{"compound": "α-cristobalite SiO2(101) surface with 4.9 single silanol groups/nm²", "system": "reaction B-O-H* + InMe3 → B-O-InMe2* + CH4 (next cycle's ligand exchange; following O-H* + BCl3 → O-BCl2* + HCl and then O-BCl2* + H2O → O-BCl(OH)* + HCl and then O-BCl(OH)* + H2O → O-B(OH)2* + HCl; the grafted B is bonded to one O of the surface), 1.63 nm² supercell", "method": "RPBE//r2SCAN+rVV10", "remark": "r2SCAN+rVV10 missed its lab check on barriers", "intrinsic activation energy (adsorbed state to transition state) [eV]": 0.64, "relative energy of the TS (separated reactants = 0) [eV]": 0.70, "effective barrier with desorption included (largest climb from any state to a later one along the reaction path) [eV]": 0.70}
{"compound": "pristine (1-102) facet of α-Al2O3", "system": "etch step PF3(g) → F (on 1 Al) + PF2 (on 2 Al and 1 O) (PF3 breaking its P-F bond), 1.22 nm² surface cell", "method": "RPBE//r2SCAN+rVV10", "remark": "not checked against measurements; the path starts from an adduct; the saddle covers only a later part of the step", "kinetic barrier from the starting point of the reaction pathway [eV]": -0.01, "relative TS energy (separated reactants = 0) [eV]": -0.94}
{"compound": "Ge(001)-(2×1) with no spectator adsorbates around the reaction site", "system": "reaction GaCH3* → Ga* + CH3* (decomposition of an adsorbed fragment; the group's CH3 moves to a surface Ge atom that is three or more bonds from its site) bridging neighbouring atoms of two dimers in one row (Ge and Ge), 2.56 nm² surface cell", "method": "HSE06-D3(BJ)//r2SCAN+rVV10", "remark": "r2SCAN+rVV10 missed its lab check on barriers", "forward activation energy [eV]": 0.79, "activation energy for the back reaction [eV]": 1.06}
{"compound": "hydroxylated monoclinic HfO2(-111) surface with terminal and bridging OH densities of 2.3 and 2.3 nm⁻², respectively", "system": "reaction O-H* + WCl5 → O-WCl4* + HCl (first ligand exchange), 1.31 nm² surface cell", "method": "RPBE//r2SCAN+rVV10", "remark": "r2SCAN+rVV10 missed its lab check on barriers; a higher saddle may lie on the way; other bonds change too", "ΔE‡ (from the adsorbed state) [eV]": 1.61}
{"compound": "otherwise clean GaAs(110)", "system": "reaction CH3* + H* → CH4(g) (recombinative desorption) at two bonded surface atoms (Ga-CH3 and Sb-H), 1.35 nm² cell", "method": "HSE06-D3(BJ)//r2SCAN+rVV10", "remark": "r2SCAN+rVV10 missed its lab check on barriers", "forward activation energy [eV]": 1.31, "reverse reaction barrier relative to the adsorbed product state [eV]": 1.91}
{"compound": "amorphous Si2N2O with surface concentrations [NH2] = 1.7 nm⁻², [OH] = 3.4 nm⁻² and [NH] = 3.4 nm⁻²", "system": "etch step (*NH)2(*O)Si(OH) + HF(g) → (*NH)2SiF(OH) + *OH (HF breaking the Si-O back bond, with a neighbouring group of the surface as the proton's relay), central Si with r(Si–O) = 1.62, 1.66 Å and r(Si–N) = 1.70, 1.73 Å before reaction, scissile bond 1.66 Å, A_cell = 1.18 nm²", "method": "r2SCAN+rVV10", "remark": "this method missed its lab check on barriers; a higher saddle may lie on the way; its edge-sharing tetrahedra may be unusually reactive; one patch of a glass that a learned potential made; one site of one small amorphous model; the saddle covers only a later part of the step; the surface is metastable, as it has a lower form", "barrier height ΔE‡ above the adsorbed pre-reaction complex [eV]": 2.56}
{"compound": "Si(111) with every top Si atom bearing a single Cl", "system": "etch step (*Si)2SiCl2 + H(g) → (*Si)SiHCl2 + *Si• (H• breaking the Si-Si back bond; once the site has reacted with 1 Cl2), 1.15 nm² surface cell", "method": "HSE06-D3(BJ)//r2SCAN+rVV10 with a ωB97M-V cluster correction", "remark": "r2SCAN+rVV10 missed its lab check on barriers; an adsorbed atom starts beneath the surface; includes the strain of a crowded layer; semilocal DFT tends to lower or remove radicals' barriers; the path was followed in a higher electronic state", "barrier height measured from the adsorbed state [eV]": 0.23, "transition-state energy vs. reactants at infinite separation [eV]": 0.26, "effective barrier, defined as the largest rise from any state to a later state [eV]": 0.26}
{"compound": "Si(110) (rest of the surface covered with H)", "system": "reaction I* + H* → HI(g) (recombinative desorption) at two bonded surface atoms (Si-I and Ge-H), 1.25 nm² supercell", "method": "rev-vdW-DF2//r2SCAN+rVV10", "remark": "r2SCAN+rVV10 missed its lab check on barriers; the saddle may be that of another motion", "activation energy Ea [eV]": 2.19, "reverse barrier height measured from the adsorbed product state [eV]": 0.04, "effective barrier with desorption included (largest climb from any state to a later one along the reaction path) [eV]": 2.46}
{"compound": "β-Si3N4(0001) with 6.0 F and 6.0 NH per nm²", "system": "etch step (*N)SiF3 + H(g) → *N• + SiHF3(g) (H• breaking the last Si-N back bond, from the Si side; once the site has reacted with 2 HF), 1.50 nm² cell", "method": "HSE06-D3(BJ)//r2SCAN+rVV10 with a CCSD(T) cluster correction", "remark": "this method missed its lab check on barriers; a lower path may exist; semilocal DFT tends to lower or remove radicals' barriers", "barrier height ΔE‡ above the adsorbed pre-reaction complex [eV]": 1.17, "relative TS energy (separated reactants = 0) [eV]": 1.15, "activation energy of the reverse reaction starting from the adsorbed products [eV]": 0.58, "effective barrier (largest energy rise from an earlier to a later state along the pathway, including desorption) [eV]": 1.17}
{"compound": "clean InSb(110)", "system": "reaction Zn(C2H5)2(g) → ZnC2H5* + C2H5* (dissociative adsorption; ZnC2H5 goes to the Sb atom and C2H5 to the In atom) at two bonded surface atoms (bare In and bare Sb), 1.80 nm² cell", "method": "rev-vdW-DF2//r2SCAN+rVV10", "remark": "r2SCAN+rVV10 missed its lab check on barriers", "ΔE‡ (from the adsorbed state) [eV]": 0.53, "saddle-point energy relative to the separated reactants [eV]": -0.15, "activation energy for the back reaction [eV]": 0.67, "energetic span of the reaction path (largest rise from any state to a later one) [eV]": 0.53}
{"compound": "a-InGaZnO4 at a surface coverage of 6.9 OH/nm²", "system": "reaction OH* + AcOH → OAc* + H2O (surface group's replacement), 1.16 nm² supercell", "method": "RPBE//r2SCAN+rVV10", "remark": "not checked against measurements; one patch of a glass that a learned potential made", "intrinsic activation energy (adsorbed state to transition state) [eV]": 0.06, "relative energy of the TS (separated reactants = 0) [eV]": -0.03, "reverse barrier height measured from the adsorbed product state [eV]": 0.00, "effective barrier with desorption included (largest climb from any state to a later one along the reaction path) [eV]": 0.06}